## K₂CeAg₂S₄ [C2/m], under uniaxial strain of -1.5% in the [001] direction
r²SCAN results
strain energy: 0.960 meV/atom
axial stress under uniaxial loading (tensile positive): -0.724 GPa

## C14H10N2 [P21/c]
B3PW91 results
calculated lowest direct band-gap energy E_dir: 3.824 eV

## Hf3Zr2N4 [C2/m], +1.2% biaxial strain in the (001) plane
MACE-MPA-0 (machine-learned potential) results
cell volume per atom: 13.4 Å³/atom

## EuNi [Cmcm], on the lattice of EuPd
r²SCAN results
avg. Fermi velocity v_F: 0.539 10⁵ m/s
near-E_F spin polarization: 92.72 %
maximum local spin moment: 6.542 μ_B

## Zr₄HfSiN₂ [P-6m2], at the lattice parameters of Ti₄HfSiN₂
vdW-DF3-opt2 results
density of states N(E) averaged over approximately E_F ± 0.2 eV: 0.486 states/eV per atom

## NbCo₃B₂ [P6/mmm]
r²SCAN results
lattice constant a: 4.798 Å
unit-cell edge length c: 2.923 Å
density: 8.303 g/cm³
mean nearest-neighbour distance: 2.139 Å

## PbSn2Mg2Te5 [I4mm], +3% uniaxial strain along [110], other dimensions held
HSE results
mean nearest-neighbour distance: 2.992 Å
shortest Pb–neighbor distance in the first coordination shell: 3.141 Å
longest Pb–neighbour distance in the first coordination sphere: 3.243 Å

## CuAl₆ [C2/m], under 5 GPa pressure
PET-OMat-S (machine-learned potential) results
cell volume per atom: 14.8 Å³/atom

## SrFeCr₂O₈ [P-3m1], under uniaxial strain of -1% in the [11-20] direction
GGA-PBEsol results
magnetization M: 0.33 μB per atom

## Li₃Hg₂In₃Se₈ [P-4]
r²SCAN results
calculated VBM–CBM gap: 1.32 eV

## ordered Mg₀.₁₂₅Zn₀.₈₇₅Se [I-42m]
HSE results
calculated VBM–CBM gap: 2.55 eV

## Ir₃GaC [Pm-3m]
HSEsol+SOC results
density of states N(E) averaged over approximately E_F ± 0.2 eV: 0.155 states/eV per atom

## Pb₂AlTaO₆ [Fm-3m]
DFT-LDA results
cell volume per atom: 11.7 Å³/atom

## Ba₂OsBiO₆ [R-3]
HSE results
magnetization M: 0.30 μB per atom

## wurtz-stannite Cu₂HgSiSe₄
r²SCAN results
E_form: -0.35 eV per atom

## Hg₂Mn₂STe₃ [Pmmm]
MACE-MPA-0 (machine-learned potential) results
cell volume per atom: 25.8 Å³/atom

## Ag₂ZnGeSe₃Te [Cm]
PET-OMAD-S (machine-learned potential) results
cell volume per atom: 25.5 Å³/atom

## TaNb₂Si₂ [P4/mbm]
r²SCAN results
cell volume per atom: 15.8 Å³/atom

## MnCo₃Al₂ [P4/mmm]
SevenNet-l3i5 (machine-learned potential) results
lowest zone-center optical phonon frequency (negative if imaginary): 123.4 cm-1

## CuSiS₂Se [C2/m], +3.6% equibiaxial strain in (001), other strain components zero
r2SCAN+rVV10 results
mean nearest-neighbour distance: 2.208 Å
shortest Se–neighbor distance in the first coordination shell: 2.283 Å
longest Se–neighbour distance in the first coordination sphere: 2.452 Å

## Sc3GaAlSb5 [Imm2]
GGA-PBEsol results
reciprocal of the direction-averaged inverse hole effective mass: 0.651 m0

## LiAgAlInS₄ [I-4]
PET-OMat-S (machine-learned potential) results
E_form: -0.87 eV per atom

## CsNpCuS₃ [Cmcm], under uniaxial strain of +1% in the [010] direction
HSE results
maximum local spin moment: 2.896 μ_B

## TiPt₉Cu₂ [I4/mmm], ordering with I4/mmm symmetry, 67% of pairs unlike
EAM (force field) results
VRH shear modulus G: 70.58 GPa
VRH Young's modulus: 194.0 GPa
Γ-point frequency of the computational cell's topmost phonon branch: 267.7 cm-1
relative energy E_rel (reference: P4/mmm ordering): -1.123 meV/atom
ν_VRH: 0.374
polycrystalline longitudinal sound velocity: 4.355 km/s